DFT results

Compound, Symmetry, Functional, Second-order elastic constant C33 [GPa], Second-order elastic constant C44 [GPa], Hill-averaged Poisson ratio, Polycrystalline longitudinal sound velocity [km/s], Transverse acoustic velocity v_T in polycrystalline form [km/s], Debye characteristic temperature from elastic data [K]
tetragonal InBN₂, No. 115, PBEsol, 427.9, 118.6, 0.279, 7.589, 4.202, 648.8